When the (010) surface of BaPdIn (C2/m) (7.1 Å film) is calculated with HSE (remark: doubtful: it includes the strain energy of another functional's geometry), the specific surface energy is 0.72 J/m2.

When a NiFe(100) slab (No. 129) (6.1 Å thin film) is calculated with r²SCAN (remark: doubtful: it includes the strain energy of another functional's geometry), the specific surface energy is 2.49 J/m2.

When a CaRhSi(100) slab (No. 129) (4.1 Å thin film) is calculated with r²SCAN, the specific surface energy is 1.25 J/m2.

When a GaSiO$_{3}$(11$\bar{2}$0) slab (No. 162) (4.7 Å thin film) is calculated with r²SCAN (remark: doubtful: the cells may differ in a second way, such as a distortion that only some of them made, so their differences needn't come from the stated change), the specific surface energy is 1.09 J/m2.

When a BaCaS$_{2}$(11$\bar{2}$0) slab (No. 194) (6.2 Å thin film) is calculated with PET-OMat-S (machine-learned potential), the specific surface energy is 0.62 J/m2.

When a NbAu$_{4}$(10$\bar{1}$1) slab (No. 166) (10.0 Å thin film) is calculated with BEEF-vdW (remark: doubtful: it includes the strain energy of another functional's geometry), the specific surface energy is 0.99 J/m2.

We ran vdW-DF3-opt2 on the (100) surface of CoNbGe2 (P4/nmm) (9.2 Å film) (remark: doubtful: it includes the strain energy of another functional's geometry) and found that its specific surface energy is 2.06 J/m2.

We ran PET-OMAD-S+D3(BJ) (machine-learned potential) on a Ga$_{5}$PAs$_{3}$Sb(010) slab (No. 8) (6.0 Å thin film) and found that its specific surface energy is 0.93 J/m2.

When an YHfIr$_{2}$(110) slab (No. 123) (9.1 Å thin film) is calculated with DFT-LDA (remark: doubtful: it includes the strain energy of another functional's geometry), the specific surface energy is 1.93 J/m2.

We ran r²SCAN on a cation-ordered orthorhombic zinc titanium nitride(010) slab (16.2 Å thin film) and found that its specific surface energy is 1.80 J/m2.

When a sodium aurate(100) slab (No. 63) (3.6 Å thin film) is calculated with r²SCAN, the specific surface energy is 0.24 J/m2.

When a MoCo$_{3}$Si$_{5}$(11$\bar{2}$0) slab (No. 156) (5.7 Å thin film) is calculated with MACE-MPA-0 (machine-learned potential), the specific surface energy is 1.76 J/m2.